Computed values

Crystal	Space group	Case	Theory	Remark	Formation energy relative to that of another arrangement of the same pair [eV]	Formation energy relative to that of C's most stable site (extreme Ti-rich limit, where a native defect costs no energy) [eV]	Formation energy relative to that of C's most stable site (extreme Si-rich limit, where a native defect costs no energy) [eV]	Formation energy relative to that of C's most stable site (chemical potentials midway between their two extremes) [eV]
titanium monosilicide (TiSi)	Pnma, #62	vacant Ti site next to C in an interstitial position, in a hole beside the vacant site	PBEsol	not checked against measurements	-0.09	5.20	0.12	1.87